{"formula": "diamond cubic Si", "sg": "Fd-3m", "case": "interstitial Mn, charge +2, spin 5/2, about Td symmetry, nucleus: Si with 4 Si at 2.35 to 2.36 Å, 5.96 Å from the atom with the most spin, mean of 12 alike", "xc": "PBEsol on HSE06 geometries", "remark": "the isotropic part lacks core polarization", "A_iso(²⁹Si) [MHz]": -0.41, "²⁹Si anisotropic HFCC A_aniso (A∥ = A_iso + 2A_aniso) [MHz]": -0.28}